DFT results

* La5NS4 [R-3m]: r2SCAN meta-GGA wavelength (dip in reflectance) 530 nm, reflectance (dip in reflectance) 10 %
* ZrCuAuAl [P63mc]: r2SCAN meta-GGA shear modulus 63.1 GPa, Young's modulus 165 GPa, Poisson ratio 0.31, density 9.30 g/cm³, hydrostatic bulk modulus 144 GPa, universal anisotropy index 0.02
* margarosanite (PbCa2Si3O9): r2SCAN shifted to the HSE06 gap refractive index at 589 nm (at 55° from c) 1.78, refractive index at 589 nm (at 36° from c) 1.78, refractive index at 589 nm (at 45° from a) 1.80
* SrGaGe2 [P-3m1]: r2SCAN meta-GGA permittivity at 633 nm (ε1) 14, permittivity at 633 nm (ε2) 19
* GaInMg2Sr [I4mm]: r2SCAN meta-GGA mean Bader charge (Sr) 1.36 e, mean Bader charge (Mg) 1.34 e, mean Bader charge (In) -1.89 e, mean Bader charge (Ga) -2.15 e
* Bi2Pd3Ca2 [C2/m]: r2SCAN meta-GGA reflectance (450 nm) 46 %, reflectance (550 nm) 45 %, reflectance (633 nm) 50 %, reflectance (650 nm) 50 %
* InZnAg2 [P4mm]: r2SCAN meta-GGA wavelength (dip in reflectance) 510 nm, reflectance (dip in reflectance) 73 %
* MoZr [Imma]: r2SCAN meta-GGA permittivity at 633 nm (ε1) 4.2, permittivity at 633 nm (ε2) 26
* IrTiBa2O6 [Fm-3m]: r2SCAN meta-GGA states at the Fermi level 0.32 per eV per atom
* InBiBr6 [C2]: r2SCAN+rVV10 electron effective mass 1.30 m_e
* ZrSrN2 [R-3m]: GW (G0W0 from r2SCAN) computed least direct gap 1.68 eV, quasiparticle weight at valence top 0.74, quasiparticle weight at conduction bottom 0.79, computed band gap with spin-orbit coupling 1.13 eV, computed least direct gap with spin-orbit coupling 1.66 eV
* AgO2F [Cmcm]: r2SCAN+rVV10 electrons per atom (filled shells, Ag 4d) 9.8, band centre from the valence band top (filled shells, Ag 4d) -1.57 eV, electrons per atom (filled shells, O 2p) 3.8, band centre from the valence band top (filled shells, O 2p) -6.33 eV, electrons per atom (filled shells, F 2p) 5.7, band centre from the valence band top (filled shells, F 2p) -3.58 eV